Calculated properties

formula; system; method; remark; result
the reaction CH3CH2CH2* → CH3CHCH2* + H* on Rh(100); -; r2SCAN+rVV10//rev-vdW-DF2; not checked against measurements; reaction energy at infinite separation of the adsorbed species -0.56 eV
H-terminated Ge(111) (one H per surface Ge atom); etch step (*Ge)SiHF2 + HF(g) + H2O(g) → *GeH + H2O(g) + SiHF3(g) (HF breaking the last Si-Ge back bond, with H2O as the proton's relay), in-plane cell area of 1.25 nm²; HSE06-D3(BJ)//r2SCAN+rVV10; "not checked against measurements; other bonds change too"; "net energy change from isolated reactants to isolated products -1.04 eV; reaction energy from separated reactants to adsorbed products -1.42 eV; product desorption energy (total for both gas molecules) 0.38 eV"
dissociation step H2(a) → 2 H(a) over Ru(0001) with an adlayer of 5.9 CO per nm²; A = 1.02 nm²; optB88-vdW//rev-vdW-DF2; not checked against measurements; reaction energy at infinite separation of the adsorbed species -0.61 eV
unpassivated Ta(110) surface; reaction SiH4 → SiH3* + H* (dissociative adsorption), surface supercell of 1.23 nm²; rev-vdW-DF2//r2SCAN+rVV10; not checked against measurements; E_rxn at the most stable site found (product vs. separated reactants) -2.79 eV